[MACE-MPA-0 (machine-learned potential)] Al3Co6MoTa2 in P4/mmm (remark: without LO-TO splitting): highest optical phonon frequency at Γ = 317 cm-1
[WC] MgCdTe2 in P-3m1: density of states within about 0.4 eV of the Fermi energy = 0.185 states/eV per atom